{"compound": "Hf2ZrTaFe8", "space_group": "P3m1", "system": "neutral Hf vacancy (VHf) (next to 12 Fe, 3 Hf and 1 Ta), 36-site supercell", "method": "r²SCAN", "density of states within about 0.4 eV of the Fermi level [states/eV per atom]": 0.628, "spin polarisation near the Fermi level [%]": -7.21, "net spin moment of the cell [μB]": 44.25, "largest spin moment on one atom [μB]": 2.574}
{"compound": "Sn3Ge4Si5", "space_group": "P1", "system": "neutral Ge vacancy (site 1 of 4), 24-atom cell", "method": "r²SCAN", "density of states within about 0.4 eV of the Fermi level [states/eV per atom]": 0.168}
{"compound": "Ca4MgGa3", "space_group": "P4/mmm", "system": "Al substituting for Ga (site 1 of 3), 1 in 12", "method": "HSE06", "density of states within about 0.4 eV of the Fermi level [states/eV per atom]": 0.382}
{"compound": "VSiSb", "space_group": "P4/nmm", "system": "neutral N interstitial (N_i), 24-site supercell", "method": "PBEsol", "density of states within about 0.4 eV of the Fermi level [states/eV per atom]": 0.417}
{"compound": "Ti3Nb13", "space_group": "Amm2", "method": "PBEsol", "density of states within about 0.4 eV of the Fermi level [states/eV per atom]": 1.485, "shear modulus (Hill average) [GPa]": 30.31, "Young's modulus (Hill average) [GPa]": 85.71, "Poisson's ratio (Hill average)": 0.414}
{"compound": "Y7Co2Te2", "space_group": "Imm2", "method": "vdW-DF3-opt2", "density of states within about 0.4 eV of the Fermi level [states/eV per atom]": 0.933}
{"compound": "Sc3RhCu2Al3", "space_group": "P-62m", "method": "BLYP", "density of states within about 0.4 eV of the Fermi level [states/eV per atom]": 0.736}
{"compound": "HfTiGe", "space_group": "I4/mmm", "method": "r2SCAN+SOC", "density of states within about 0.4 eV of the Fermi level [states/eV per atom]": 0.836}
{"compound": "NbFe2", "space_group": "Fd-3m", "method": "HSE06", "density of states within about 0.4 eV of the Fermi level [states/eV per atom]": 0.600, "spin polarisation near the Fermi level [%]": 50.32, "largest spin moment on one atom [μB]": 3.035}
{"compound": "HfTi4N4", "space_group": "I4/m", "method": "OFR2", "density of states within about 0.4 eV of the Fermi level [states/eV per atom]": 0.463}
{"compound": "Sr5In3", "space_group": "Fmmm", "system": "substitutional La impurity at the Sr site (LaSr) (8-fold site), 1 out of 20", "method": "r2SCAN+SOC", "density of states within about 0.4 eV of the Fermi level [states/eV per atom]": 0.972}
{"compound": "HfTe2", "space_group": "P63mc", "system": "neutral Te interstitial, 24-atom cell", "method": "HISS", "density of states within about 0.4 eV of the Fermi level [states/eV per atom]": 0.294}
{"compound": "Mn7As4", "space_group": "P-6m2", "method": "PBEsol", "density of states within about 0.4 eV of the Fermi level [states/eV per atom]": 0.767, "spin polarisation near the Fermi level [%]": -24.62, "largest spin moment on one atom [μB]": 3.537}
{"compound": "ordered Mg4.5Cd0.5Au3", "space_group": "P-6", "system": "near configuration", "method": "OFR2", "density of states within about 0.4 eV of the Fermi level [states/eV per atom]": 0.327}
{"compound": "Zr4Bi3", "space_group": "I-43d", "system": "substitutional Sb impurity at the Bi site (SbBi), 1 out of 12", "method": "TM", "density of states within about 0.4 eV of the Fermi level [states/eV per atom]": 0.785}
{"compound": "LaCoIn5", "space_group": "P4/mmm", "method": "vdW-DF-cx", "density of states within about 0.4 eV of the Fermi level [states/eV per atom]": 0.489}
{"compound": "Ni3InN", "space_group": "Pm-3m", "system": "substitutional P impurity at the N site (PN), 25% P substitution", "method": "LDA", "density of states within about 0.4 eV of the Fermi level [states/eV per atom]": 0.484}
{"compound": "Sr5Ge3", "space_group": "I4/mcm", "method": "rev-vdW-DF2", "density of states within about 0.4 eV of the Fermi level [states/eV per atom]": 0.542}
{"compound": "Ti8C4O3", "space_group": "C2/m", "system": "neutral C interstitial, 30-atom cell", "method": "HSE06", "density of states within about 0.4 eV of the Fermi level [states/eV per atom]": 0.274}
{"compound": "Cu2Al3", "space_group": "P-3m1", "system": "Hf substituting for Al (11-fold site), 1 in 27", "method": "PBEsol", "density of states within about 0.4 eV of the Fermi level [states/eV per atom]": 0.298}
{"compound": "W3S2", "space_group": "I4/mmm", "method": "rev-vdW-DF2", "density of states within about 0.4 eV of the Fermi level [states/eV per atom]": 0.738}
{"compound": "WMnRh6", "space_group": "P4/mmm", "method": "PBEsol", "density of states within about 0.4 eV of the Fermi level [states/eV per atom]": 0.848, "spin polarisation near the Fermi level [%]": 27.99, "largest spin moment on one atom [μB]": 3.276}
{"compound": "Sr5CaZn6", "space_group": "C2/m", "method": "WC", "density of states within about 0.4 eV of the Fermi level [states/eV per atom]": 0.633}
{"compound": "NbMoS3Se", "space_group": "Cm", "system": "substitutional P impurity at the Se site (PSe) (next to 3 Mo), 1 out of 6", "method": "r2SCAN+rVV10", "density of states within about 0.4 eV of the Fermi level [states/eV per atom]": 0.409, "spin polarisation near the Fermi level [%]": 6.61, "net spin moment of the cell [μB]": 1.691, "largest spin moment on one atom [μB]": 0.242}
{"compound": "CeMnNi4", "space_group": "F-43m", "method": "TM", "density of states within about 0.4 eV of the Fermi level [states/eV per atom]": 0.918, "spin polarisation near the Fermi level [%]": -39.85, "largest spin moment on one atom [μB]": 3.827}
{"compound": "Ti8N3O", "space_group": "C2/m", "system": "neutral Ti interstitial (Ti_i), 36-site supercell", "method": "vdW-DF3-opt2", "density of states within about 0.4 eV of the Fermi level [states/eV per atom]": 0.716}
{"compound": "RbTi5Se8", "space_group": "C2/m", "system": "neutral Ti vacancy (VTi) (site 3 of 3), 28-site supercell", "method": "PBEsol", "remark": "doubtful: it relaxed to a cell whose proportions differ from the given one's by over 8%", "density of states within about 0.4 eV of the Fermi level [states/eV per atom]": 0.575}
{"compound": "Ba2AgIn7", "space_group": "P-4m2", "system": "neutral In vacancy (site 4 of 5), 30-atom cell", "method": "SOGGA", "remark": "doubtful: a label or description may not fit the structure that was computed", "density of states within about 0.4 eV of the Fermi level [states/eV per atom]": 0.445}
{"compound": "Zr3Nb2Ge3", "space_group": "P6_3/mcm", "system": "neutral Nb vacancy (VNb), 32-site supercell", "method": "HSE06", "density of states within about 0.4 eV of the Fermi level [states/eV per atom]": 0.407}
{"compound": "A15 Nb3Pt", "system": "substitutional Ni impurity at the Pt site (NiPt), 12.5% Ni substitution", "method": "HSE03", "remark": "doubtful: the average over energy may be far from the value at the Fermi level itself, and can even change the other way", "density of states within about 0.4 eV of the Fermi level [states/eV per atom]": 0.913}
{"compound": "TaW7", "space_group": "P-4m2", "system": "Nb substituting for Ta, 1 in 4", "method": "HISS", "density of states within about 0.4 eV of the Fermi level [states/eV per atom]": 0.397}
{"compound": "Ca2LaGa6", "space_group": "P-31m", "system": "neutral Ca vacancy (VCa), 54-site supercell", "method": "EV93", "remark": "doubtful: the cells may differ in a second way, such as a distortion that only some of them made, so their differences needn't come from the stated change", "density of states within about 0.4 eV of the Fermi level [states/eV per atom]": 0.496}